Computed values

Formula	Method	Work per unit area to separate the interface into two free surfaces [J/m^2]	Shortest interatomic distance across the interface [Å]	Interface dipole [eV]
MgF$_{2}$(110) on a RuSi(110) substrate, lattice match 2	r2SCAN+rVV10	0.560	1.84	-0.0825